Calculated properties

Mg2HfZrN4 (P2/m), yttrium on the zirconium site (Y(Zr)), 1-in-4 replacement by PET-OMat-S (machine-learned potential) -> substitutional energy 1.7 eV
Hf4ZrTi3O4 (Cm) by DFT-r2SCAN -> volume per atom 14 Å³ per atom
TaNbNi (Fmmm), palladium on the nickel site (Pd(Ni)), 1-in-12 replacement by DFT-PBEsol -> density of electronic states g(E) within roughly 0.4 eV on either side of the Fermi level 0.977 states/eV per atom
Pd2Se3 (Pbcn) by HSEsol -> theoretical VBM–CBM gap 0.0 eV
Na3NbS2Se2 (Fmm2), neutral niobium-site vacancy (V(Nb)), cell size N_atoms = 32 by DFT-HSE06 -> theoretical largest Eg near the Fermi energy 1.312 eV, theoretical HOMO-LUMO gap 1.312 eV, M_tot per cell 1 μ_B, highest spin moment of any atom 0.446 μ_B
Ti2Fe (I4/mmm), (001) surface, 9.4 Å film by DFT-PBEsol -> E_surf 2.0 J/m^2
NiO2F (C2221) by PBEsol+DMFT -> long-time d-shell moment in the paramagnet (maximum over sites) 1.110 μ_B, instantaneous d-shell moment (maximum over sites) 1.568 μ_B, ratio of the quasiparticle effective mass to the band mass 6.078
beta-InSe (P63/mmc), Te substituting for In, 1 in 16 by HLE17 -> M_tot per cell 1 μ_B, highest spin moment of any atom 0.376 μ_B
YSc6GaN8 (Pmm2), P substituting for N (site 4 of 8), 1 in 16 by DFT-PBEsol -> theoretical HOMO-LUMO gap 0.000 eV
In7P3As4 (R3m), neutral In vacancy (site 4 of 7), 42-atom cell by MS-PBEl -> highest spin moment of any atom 0.272 μ_B
AgF (10-10) (P63/mmc), t_film = 5.3 Å by r²SCAN+SOC (remark: doubtful: this method may have relaxed the cell to another structure than the given one) -> electron affinity 5.3 eV
Rh6CoPt2 (C2/m) by DFT-PBEsol -> magnetic moment per atom 0.3 Bohr magnetons per atom
CoCu3Al5 (100) (I-4m2), t_film = 8.0 Å by DFT-PBEsol -> E_surf 0.7 J/m^2
La6AlSb2 (10-10) (P-62m), t_film = 14.7 Å by rMS-RPBEl (remark: doubtful: it includes the strain energy of another functional's geometry) -> E_surf 0.7 J/m^2
Ge6TeSe5 (Cm) by LAK (remark: doubtful) -> directionally averaged hole effective mass (harmonic mean) 0.271 m₀
Ti2Fe2Rh2GaAl (P-4m2) by DFT-r2SCAN -> lattice parameter a 4.190 Å, unit-cell parameter c 5.926 Å
CaCu4Zn4, slab cut parallel to the (101) plane, with a thickness of about 11 Å, orientation given in the ordered crystal's own axes by DFT-r2SCAN -> density of electronic states g(E) within roughly 0.2 eV on either side of the Fermi level 0.416 states/eV per atom
InAl4N2P3 (R3m) by SevenNet-l3i5 (machine-learned potential) -> lowest q = 0 optical phonon frequency ν_opt (minus sign if imaginary) 51.77 cm^-1
RbCaCl3 (101) (P4/mbm), t_film = 8.7 Å by DFT-HSE06 -> mean nearest-neighbour (NN) spacing 2.736 Å, film thickness t from the outermost nuclear positions 8.323 Å, min. internuclear distance 2.546 Å
BaRhPt2Ga4 (R-3m), neutral rhodium-site vacancy (V(Rh)), pure-element reservoirs, 32-atom supercell by DFT-PBEsol -> defect formation energy 0.7 eV
Ga4NP2Sb (P3m1), neutral Sb-on-N antisite, 32-atom cell by HSEsol -> density of electronic states g(E) within roughly 0.4 eV on either side of the Fermi level 0.110 states/eV per atom
Pb5S3SeTe (Imm2), (100) surface, 8.5 Å film by DFT-r2SCAN -> mean nearest-neighbour (NN) spacing 2.779 Å, film thickness t from the outermost nuclear positions 6.998 Å, min. internuclear distance 2.714 Å
alpha-TiCl3 by rev-vdW-DF2 -> density of electronic states g(E) within roughly 0.2 eV on either side of the Fermi level 0.680 states/eV per atom, degree of spin polarisation around EF 99.88 %, highest spin moment of any atom 0.834 μ_B
Ti6Ru7Al16 (Fm-3m), neutral aluminum-site vacancy (V(Al)) (13-fold site), pure-element reservoirs, 29-atom supercell by rev-vdW-DF2 (remark: doubtful: it includes the strain energy of another functional's geometry) -> defect formation energy 2.4 eV
HfAgCuIn, slab cut parallel to the (110) plane, ≈14 Å thick, Ag → Pd substitution at the outermost Ag sites by DFT-PBEsol -> density of electronic states g(E) within roughly 0.2 eV on either side of the Fermi level 0.427 states/eV per atom
Sc3GaO (Cmcm) by r²SCAN+rVV10 -> volume per atom 17 Å³ per atom
Pd2Pt7AuAg (Cm) by DFT-PBEsol -> ΔHf 0.0 eV atom⁻¹
YSnSe2O (P4/nmm), neutral Se vacancy (4-fold site), 30-atom cell by HISS -> density of electronic states g(E) within roughly 0.4 eV on either side of the Fermi level 0.107 states/eV per atom
Ti5V3C2N2 (010) (Cm), t_film = 10.2 Å by SOGGA (remark: doubtful) -> electron work function 3.6 eV
Sr2AuGe3 (Fmmm), zinc on the germanium site (Zn(Ge)) (site 2 of 2), 1-in-12 replacement by DFT-HSE06 -> density of electronic states g(E) within roughly 0.4 eV on either side of the Fermi level 0.246 states/eV per atom
CoCu4Al2 (R-3m), Fe substituting for Cu (next to 12 Cu), 6.25% Fe by DFT-r2SCAN -> density of electronic states g(E) within roughly 0.4 eV on either side of the Fermi level 0.423 states/eV per atom, degree of spin polarisation around EF -33.89 %, M_tot per cell 8.486 μ_B, highest spin moment of any atom 3.032 μ_B
Y2PdGa (110) (P4/mmm), t_film = 4.9 Å by DFT-r2SCAN -> E_surf 1.1 J/m^2